Computed values

tetragonal ordered KLiSe<sub>0.5</sub>Te<sub>0.5</sub> in P4mm, ε_[110] = -2.4%, uniaxial
functional: DFT (r2SCAN)
remark: without LO-TO splitting
highest-frequency Γ mode without LO–TO splitting: 356 1/cm

trigonal Sn<sub>3</sub>S<sub>2</sub>Se<sub>4</sub> in P-3m1
functional: HSE06+D3
remark: without LO-TO splitting
highest-frequency Γ mode without LO–TO splitting: 335 1/cm

monoclinic TiSiO<sub>4</sub> in P2/c
functional: DFT (r2SCAN)
remark: without LO-TO splitting
highest-frequency Γ mode without LO–TO splitting: 867 1/cm

tetragonal LaGa<sub>6</sub> intermetallic in P4/mmm
functional: PET-MAD-S 1.6 (machine-learned potential)
remark: without LO-TO splitting
highest-frequency Γ mode without LO–TO splitting: 259 1/cm